With r2SCAN on HSE06 geometries, we obtain for the C self-interstitial (C_i) in 4H-SiC (4H polytype, charge -1, spin 1/2, about Cs symmetry, nucleus: C with 4 Si at 1.85 to 1.89 Å, 2.8 Å from the atom with the most spin, mean of 2 alike) (remark: in a test radical the isotropic part was over 25% off the all-electron value) an isotropic ¹³C hyperfine coupling a of 16.5 MHz and an axial ¹³C hyperfine coupling b (A∥ = a + 2b) of 2.03 MHz.
With DFT-HSE06, we obtain for a pair made of a substitutional As impurity and a C vacancy (AsC–VC) in diamond (C) (charge +1, spin 1, about D3d symmetry, nucleus: C with 4 C at 1.53 to 1.55 Å, 2.44 Å from the atom with the most spin, mean of 12 alike) an isotropic ¹³C hyperfine coupling a of 3.54 MHz, an axial ¹³C hyperfine coupling b (A∥ = a + 2b) of 1.42 MHz, a net spin on the atom (in its Voronoi cell) of 0.019 electrons, a net s spin on the atom (in its PAW sphere) of 0.001 electrons and a net p spin on the atom (in its PAW sphere) of 0.014 electrons.